Formula & Space group & Functional & Absorption of a small sphere in water (400 to 700 nm) [μm²/μm³] & Absorption of a small sphere in water (700 to 1350 nm) [μm²/μm³] \\
\hline
Ga$_{3}$Mg$_{13}$ & Amm2 & r²SCAN & 5.9 & 1.5 \\
Ir3Zn4 & P63/m & r²SCAN & 13 & 4.1 \\
Al$_{3}$Ga$_{4}$AgBa$_{2}$ & P$\bar{4}$m2 & r²SCAN & 13 & 6.0 \\
NbZrAs & I4/mmm & r²SCAN & 13 & 4.6 \\
RhMg$_{2}$Ca$_{6}$ & Fm$\bar{3}$m & r²SCAN & 57 & 4.8 \\
ZnPt$_{2}$Rh$_{2}$ & C2/m & r²SCAN & 9.5 & 2.1 \\
Sn$_{2}$PdIrLa & P4/nmm & r²SCAN & 18 & 6.5 \\
TlRb$_{4}$Br$_{6}$ & P4/mnc & r2SCAN+rVV10 & 7.0 & 11 \\
Al$_{4}$ZnAg$_{8}$ & C2/m & r²SCAN & 15 & 3.2 \\
AuTi$_{4}$C$_{2}$S & P$\bar{6}$m2 & r²SCAN & 17 & 5.5 \\
Sn$_{2}$In$_{2}$Ba & I4/mmm & r²SCAN & 12 & 5.1 \\
Rh$_{5}$Ba$_{2}$B$_{4}$ & Fmmm & r²SCAN & 17 & 5.6 \\